DFT results

DFT-r2SCAN run on tetrataenite (NiFe) finished: average DOS within approximately ±0.2 eV of the Fermi level = 0.567 states/eV per atom, mean carrier speed at the Fermi energy = 5.233 10⁵ m/s, spin polarization near E_F = -50.90 %, maximum atom-resolved spin moment = 2.842 μ_B; vs experiment: Fe0.5Ni0.5 (alloy, Fm-3m): ordered moment 2.6 μB (for Fe, neutron diffraction and magnetometry)